First-principles data

compound, space group, case, functional, remark, substitutional energy [eV]
TaRh₇, Fm-3m, "substitutional iron on the rhodium site (FeRh) (next to 12 Rh), 1 in 28", PET-OMat-S (machine-learned potential), -, 0.0
Y₄SiPTe₂, P2/m, "substitutional indium on the silicon site (InSi), 1 in 4", SevenNet-l3i5 (machine-learned potential), -, 1.3
indium orthovanadate-I, -, "substitutional hafnium on the indium site (Hf_{In}) (site 2 of 2), 1 in 4", DFT-r2SCAN, doubtful, -4.6
V₁₂Al₃Ge, Pmmm, "substitutional gallium on the aluminum site (Ga_{Al}) (site 2 of 2), 1 in 6", r2SCAN-L, doubtful: it includes the strain energy of another functional's geometry, -0.1
ScIn2Al3N6, Cm, "Hg substituting for Al (site 2 of 3), 1 in 9", SOGGA11, doubtful: it includes the strain energy of another functional's geometry, 6.9
Cu3NbSe3Te, R3m, "Sb substituting for Te, 1 in 4", DFT-HSE06, doubtful: it includes the strain energy of another functional's geometry, 2.0
HfZr7N8, C2/m, "Se substituting for N (site 4 of 4), 1 in 24", DFT-r2SCAN, doubtful, 4.0
cubic strontium titanium trioxide, -, "substitutional tungsten on the titanium site (WTi), 1 in 8", DFT (LDA), doubtful: it includes the strain energy of another functional's geometry, 3.5
ferroelectric lithium metatantalate, R3c, "substitutional rhodium on the lithium site (RhLi), 1 in 8", DFT (LDA), doubtful: it includes the strain energy of another functional's geometry, 5.7
ordered Cd₀.₃₇₅Hg₀.₁₂₅Zn₀.₅S, Pm, "substitutional lithium on the zinc site (LiZn) (site 1 of 4), 1 in 8", SevenNet-0 (machine-learned potential), -, -0.3
BaInP, Pnma, "Se substituting for P, 1 in 8", DFT-HSE06, doubtful: it includes the strain energy of another functional's geometry, -0.7
Cu2HgSiS3Te, Cm, "Ga substituting for Si, 1 in 4", DFT (LDA), doubtful: it includes the strain energy of another functional's geometry, -0.1
ordered Mg₀.₂₅Cd₀.₇₅Te, Amm2, "substitutional arsenic on the tellurium site (AsTe) (next to 2 Cd and 2 Mg), 1 in 16", DFT-r2SCAN, -, 1.9
Cu (copper), C2/m, "platinum substitutional (PtCu) (site 1 of 2), 1 in 27", DFT-r2SCAN, -, -0.6
Y8SiAs4S3, R-3m, "Ge substituting for As (site 1 of 2), 1 in 8", DFT-PBEsol, -, 1.3
ZrRuSb, F-43m, "substitutional silicon on the antimony site (SiSb), 1 in 8", DFT-r2SCAN, -, 1.0
PdNiGe, P4/nmm, "substitutional silicon on the germanium site (SiGe), 1 in 8", SevenNet-l3i5 (machine-learned potential), -, -0.6
Ta2Sn2S7Se, P3m1, "Sb substituting for S (site 1 of 7), 1 in 28", DFT-r2SCAN, doubtful: it includes the strain energy of another functional's geometry, 2.3
anti-ThCr2Si2-type La₂BiO₂, -, "substitutional tin on the bismuth site (SnBi), 1 in 5", DFT-PBEsol, -, 0.6
D022 tantalum trialuminide, -, "substitutional lithium on the aluminum site (LiAl) (site 1 of 2), 1 in 27", DFT-PBEsol, -, 0.7
AuCu₂AlS₄, I-42m, "substitutional zinc on the aluminum site (ZnAl), 1 in 4", r2SCAN+SOC, doubtful: it includes the strain energy of another functional's geometry, 1.6
kesterite Cu₂ZnGeTe₄, -, "substitutional aluminum on the germanium site (AlGe), 1 in 5", DFT-r2SCAN, doubtful, -1.3
La₅Ru₂Ga, Fmmm, "substitutional lutetium on the lanthanum site (LuLa) (site 1 of 3), 1 in 20", DFT-r2SCAN, -, -0.2
Zr₂Sn₂PtS₁₀, P-3m1, "substitutional scandium on the zirconium site (ScZr), 1 in 6", OFR2, doubtful: it includes the strain energy of another functional's geometry, 0.5
CrSnO₂, R-3m, "substitutional nitrogen on the oxygen site (NO), 1 in 14", DFT-r2SCAN, doubtful, 3.2
HfTi2VN4, P4mm, "Mo substituting for Ti (site 1 of 2), 1 in 8", r2SCAN+D3(BJ)-ATM, doubtful, 3.3
AgFeZr₂F₁₁, C2/m, "substitutional hafnium on the zirconium site (HfZr), 1 in 4", DFT-PBEsol, -, -0.1
SrCu₂O₃, Cmmm, "substitutional nitrogen on the oxygen site (NO) (3-fold site), 1 in 18", DFT-PBEsol, -, 3.5
Sr2Ag3Zn4Sn, C222, "Cd substituting for Zn (site 1 of 3), 1 in 12", MACE-MPA-0 (machine-learned potential), -, 0.0
Sc₂ZnGa, P4/mmm, "substitutional aluminum on the gallium site (AlGa), 1 in 8", DFT-r2SCAN, -, 0.4
K₂HgSiTe₄, I-42m, "substitutional gold on the mercury site (AuHg), 1 in 4", r2SCAN+SOC, -, 1.1
Ta₇Cu₆, R-3m, "substitutional zirconium on the tantalum site (ZrTa) (12-fold site), 1 in 28", DFT-r2SCAN, -, 0.3